Calculated properties

At the r2SCAN level, a free-standing [111] nanowire (d = 0.63 nm) of Nb₃Al [Pm-3n] (16 atoms/cell, cell formula Al₄Nb₁₂) shows a bond deficit of the ideal cut normalised to the bulk bond count (r_cut = 3.49 Å) of 47 % and a proportion of under-coordinated atoms in the unrelaxed, as-cut geometry of 100 %.

According to r2SCAN, a free-standing [100] nanowire (d = 1.69 nm) of RhSi [P2₁3] (82 atoms/cell, cell formula Rh₄₁Si₄₁) has a bond deficit of the ideal cut normalised to the bulk bond count (r_cut = 2.98 Å) of 15 % and a proportion of under-coordinated atoms in the unrelaxed, as-cut geometry of 49 %.

At the r2SCAN level, a free-standing [010] nanowire (d = 0.81 nm) of Ni₂Si [Pnma] (18 atoms/cell, cell formula Ni₁₂Si₆) shows a bond deficit of the ideal cut normalised to the bulk bond count (r_cut = 2.78 Å) of 31 % and a proportion of under-coordinated atoms in the unrelaxed, as-cut geometry of 83 %.

At the r2SCAN level, a free-standing [111] nanowire (d = 0.59 nm) of Mo₃Si [Pm-3n] (16 atoms/cell, cell formula Mo₁₂Si₄) shows a bond deficit of the ideal cut normalised to the bulk bond count (r_cut = 3.28 Å) of 47 % and a proportion of under-coordinated atoms in the unrelaxed, as-cut geometry of 100 %.

At the r2SCAN level, a free-standing [100] nanowire (d = 0.93 nm) of W₂N [I4₁/amd] (24 atoms/cell, cell formula W₁₆N₈) shows a bond deficit of the ideal cut normalised to the bulk bond count (r_cut = 2.53 Å) of 17 % and a proportion of under-coordinated atoms in the unrelaxed, as-cut geometry of 50 %.

At the r2SCAN level, a free-standing [100] nanowire (d = 1.01 nm) of TaC [Fm-3m] (32 atoms/cell, cell formula Ta₁₆C₁₆) shows a bond deficit of the ideal cut normalised to the bulk bond count (r_cut = 2.68 Å) of 17 % and a proportion of under-coordinated atoms in the unrelaxed, as-cut geometry of 75 %.